Calculated properties

Formula & Space group & Method & Remark & Heat of formation [eV atom⁻¹] & experimental value \\
\hline
Al$_2$Ru$_3$Mo & P4/mmm & SG4 & - & -0.4 & - \\
SnBrI$_3$ & P2$_1$ & optB88-vdW & doubtful: it includes the strain energy of another functional's geometry & -0.8 & - \\
ZnPb$_3$SeTe$_3$ & Pm & PBEsol & - & -0.3 & - \\
Pb$_2$SeS$_3$ & Pm & PET-OMat-S (machine-learned potential) & - & -0.3 & - \\
double perovskite TaLuBa$_2$O$_6$ & - & PBEsol & - & -3.3 & - \\
B31 NiSi & - & HSE06 & doubtful: it includes the strain energy of another functional's geometry & -0.5 & formation enthalpy = -89.6 kJ/mol (298 K) \\
Au$_2$SnSb & Pm & PBEsol & - & -0.1 & - \\
BiSe$_2$S$_3$F & P1 & PET-MAD-S 1.6+D3(BJ) (machine-learned potential) & - & -0.5 & - \\